B3LYP-D4/C-PCM run on InAs cluster model In(OH)2(H2O)-AsH2 in the intermediate state of its In–As bond-breaking reaction with OH⁻ in water, no further explicit waters, etchant at 1 mol/L, hydrolysis; at this point: with the bond broken and no new group other than water on the metal finished: In-As distance (bond to the leaving group) = 4.291 Å